First-principles data

According to PET-OMat-S (machine-learned potential), orthorhombic ordered Ta0.5Nb0.5P in Pmc21 has an E_form of -0.22 eV/atom.

At the EAM (force field) level, orthorhombic Co2NiCu in Pmm2 (-1.2% biaxial strain in the (001) plane) shows an energy difference ΔE with respect to the unstrained lattice of 2.839 meV/atom and a mean in-plane normal stress in the tension-positive convention of -3.422 GPa.

At the r²SCAN level, Li2CuBi in Fm-3m shows an electronic DOS in a window of about ±0.2 eV centered on the Fermi energy of 0.311 states/eV per atom and a mean Fermi speed of 7.173 10⁵ m/s.

According to GGA-PBEsol, Li2FeO3 in C2/m (+1% biaxial strain in the (001) plane) has a cell volume per atom of 8.1 Å³ per atom.

According to GGA-PBEsol, orthorhombic ordered TaSi0.5Ge0.5 in Pmm2 has a lattice parameter a of 3.174 angstrom, a unit-cell edge length b of 4.048 angstrom, a unit cell dimension c of 5.002 angstrom, a theoretical density of 11.95 g/cc, a mean NN distance of 2.671 angstrom and a minimum first-shell coordination distance d_min of Ta of 2.661 angstrom.

According to PBE+D3(BJ), HfPd2Te4Se2 in P3m1 (+0.8% biaxial strain in the (0001) plane) has a cell volume per atom of 24.1 Å³ per atom.

According to HSE06@PBE, cubic Y3TlZnP4 in P-43m (-1.6% biaxial strain in the (001) plane) has a calculated direct gap E_g,dir of 2.178 eV.

At the GGA-PBE level, tetragonal HfW in P4/mmm shows an electronic DOS in a window of about ±0.2 eV centered on the Fermi energy of 1.018 states/eV per atom and a mean Fermi speed of 4.769 10⁵ m/s.

At the rev-vdW-DF2 level, orthorhombic TaRuSi in Ima2 (+2% biaxial strain in the (001) plane) shows an electronic DOS in a window of about ±0.4 eV centered on the Fermi energy of 0.694 states/eV per atom.

At the LDA level, trigonal ordered Mg0.25Zn0.75O in P3m1 shows a cell volume per atom of 11.6 Å³ per atom.

According to GGA-PBE, calcite-type manganese carbonate (-1.5% biaxial strain in the (10-10) plane, other dimensions held) has a magnetic moment of 0.00 Bohr magnetons per atom.

At the r2SCAN+D3(BJ)-ATM level, trigonal ZrSiC2 in P3m1 shows an electron effective mass of 0.75 m_0.

At the r²SCAN level, Li2Mn3NbO8 in Cc shows a magnetic moment of 0.00 Bohr magnetons per atom.

According to r²SCAN, PtS in P42/mmc (-0.75% biaxial strain in the (001) plane) (remark: without LO-TO splitting) has a highest optical phonon frequency at Γ of 475 cm-1.

According to BLYP, Cs2BrI in P4/mmm has an elastic tensor component C33 of 22.02 GPa and an elastic tensor component C44 of 2.99 GPa.

At the PBE+U level, orthorhombic Bi2Cr4O9 in Pbam shows an E_form of -1.97 eV/atom.

According to r²SCAN, tetragonal NaLaBiI in P4/mmm has a cell volume per atom of 35.9 Å³ per atom.

According to PET-OMAD-S+D3(BJ) (machine-learned potential), hexagonal ordered GaSe0.5S0.5 in P-6m2 has an E_form of -0.62 eV/atom.

At the PET-OMAD-S+D3(BJ) (machine-learned potential) level, trigonal ordered In0.75Ga0.25Se in P3m1 (remark: without LO-TO splitting) shows a highest optical phonon frequency at Γ of 261 cm-1.

At the PBE+D3(BJ) level, monoclinic InVN2Cl2 in Cm shows a lattice parameter a of 17.04 angstrom, a unit-cell edge length b of 3.322 angstrom, a unit cell dimension c of 3.976 angstrom, a theoretical density of 3.905 g/cc, a mean NN distance of 2.066 angstrom and a β angle of the conventional unit cell of 90.47 deg.

At the GGA-PBE level, hexagonal WSiC2 in P63mc (-3% biaxial strain in the (0001) plane) (remark: without LO-TO splitting) shows a highest optical phonon frequency at Γ of 838 cm-1.

According to GGA-PBEsol, monoclinic Ga2Al2SiO8 in C2/m has an E_form of -2.53 eV/atom.

At the GGA-PBEsol level, tetragonal HfCoVSi2 in I-4m2 shows an electronic density of states at the Fermi level N(E_F) of 0.622 states/eV per atom, a spin polarization near E_F of -15.95 % and a maximum spin magnetic moment on a single atom of 0.831 μ_B.

According to GGA-PBEsol, WMo7N8 in P3m1 (+1% biaxial strain in the (0001) plane, other dimensions held) has a calculated bandgap of 0.00 eV.